Simulation summary

- GdPd3B (Pm-3m): PBEsol density of states within about 0.2 eV of the Fermi level 0.702 states/eV per atom, spin polarisation near the Fermi level -4.90 %, largest spin moment on one atom 6.778 μB
- ordered W$_{0.5}$Mo$_{0.5}$Al$_5$ (P312), under uniaxial strain of +2% in the [11-20] direction: PBE computed band gap 0.00 eV
- fluorite ThO$_2$: r2SCAN lowest optical phonon at the zone centre (negative if imaginary) 269.6 cm⁻¹, mean electronic relative permittivity 4.509, long-wavelength refractive index (mean over directions) 2.123, birefringence (extraordinary less ordinary index) 0.000; vs experimental value: electronic permittivity 4.3 (square of refractive index above lattice frequencies), refractive index 2.1113 (at 589 nm)
- V$_3$Ti$_3$C$_2$N$_4$ (C2/m): PET-OMat-S (machine-learned potential) lowest optical phonon at the zone centre (negative if imaginary) 119.5 cm⁻¹
- Cs$_2$Rb$_2$PI (R-3m): PBE+D3(BJ) bulk modulus 9 GPa
- SnCs$_4$S$_4$ (P-43m): LDA energy of formation -1.27 eV/atom
- AsGa$_2$AlP$_4$ (P-4m2), in the InGa$_2$AlP$_4$ lattice: BLYP computed band gap 0.00 eV
- CoFe$_3$B$_2$ (Fmm2), biaxially strained by -1.6% in the (010) plane: LDA lattice constant a 4.023 Å, lattice constant b 7.006 Å, lattice constant c 6.889 Å, density 8.487 g/cm³, mean distance to the nearest neighbour 2.068 Å, shortest distance from B to its first shell of neighbours 2.011 Å
- TiSnBa$_2$O$_6$ (P4mm): rSCAN (remark: doubtful: it includes the strain energy of another functional's geometry) energy of formation -2.95 eV/atom
- Pt$_2$MoTa (Pmm2): r2SCAN density of states within about 0.2 eV of the Fermi level 0.440 states/eV per atom, mean Fermi velocity 5.506 10⁵ m/s
- Al$_2$TiRu (Fm-3m): PBEsol net moment 0.11 μB/atom
- ordered RbMg$_{0.5}$Zn$_{0.5}$F$_3$ (P4/mmm): HSE06@PBE computed smallest direct gap 8.206 eV
- Sc$_2$CdS$_4$ (C2): MACE-MPA-0 (machine-learned potential) volume 27.4 Å³/atom
- VTaGe4 (Pmc21), +2% uniaxial strain along [001], other dimensions held: r2SCAN mean distance to the nearest neighbour 2.606 Å, shortest distance from Ta to its first shell of neighbours 2.680 Å, longest distance from Ta to its first shell of neighbours 2.939 Å
- InCuClBr (Amm2): rev-vdW-DF2 (remark: doubtful) hole mass (harmonic mean over directions) 0.875 m_e
- Co$_5$MgO$_6$ (Cm): PBE density 4.840 g/cm³, mean distance to the nearest neighbour 1.970 Å, lattice constant a 16.80 Å, lattice constant b 3.247 Å, lattice constant c 5.219 Å, β of the conventional cell 90.09 °
- YSc2InN4 (P1): PBE0 computed smallest direct gap 2.530 eV
- HfLi$_8$O$_6$ (R-3): LAK hole mass (harmonic mean over directions) 1.391 m_e
- rutile GeO$_2$, biaxially strained by -1.2% in the (001) plane: PBEsol lattice constant a 4.373 Å, lattice constant c 2.910 Å, density 6.245 g/cm³, mean distance to the nearest neighbour 1.888 Å, shortest distance from O to its first shell of neighbours 1.888 Å, longest distance from O to its first shell of neighbours 1.889 Å; vs experimental value: unstrained GeO2 (rutile, P42/mnm): a = 4.394, c = 2.852 Å; unstrained GeO2 (tetragonal, P42/mnm): density 6.3 g/cm³
- TiZr$_2$SiO$_8$ (Cmmm), under uniaxial strain of -3% in the [100] direction: MACE-MPA-0 (machine-learned potential) volume 11.1 Å³/atom
- ordered Mg$_{0.75}$Zn$_{0.25}$O (Pm-3m): r2SCAN+D4 energy relative to the P4/mmm structure -1.55 meV/atom
- Cs3Cl2Br (Immm): vdW-DF-cx volume 43.7 Å³/atom
- ordered In$_{0.5}$Al$_{0.5}$Sb (P3m1), uniaxial [11-20] strain of +1.5%, laterally clamped: PET-MAD-S 1.6 (machine-learned potential) (remark: without LO-TO splitting) top optical phonon 306 cm-1
- Ti$_2$MgS$_2$Se$_2$ (C2/m): revPBE (remark: doubtful: it includes the strain energy of another functional's geometry) energy of formation -1.24 eV/atom